Calculated properties

| compound | space group | method | cell volume per atom [Å^3/atom] |
|---|---|---|---|
| orthorhombic Ca₂CuNiN₂ | Pmmm | r²SCAN | 14.9 |